First-principles data

Q: What does PBEsol give for MnZnSn (P4/nmm) (lattice parameters set to MnZnGe values) (remark: without LO-TO splitting)?
A: The highest phonon wavenumber at q = 0 (without LO–TO splitting) is 319 1/cm.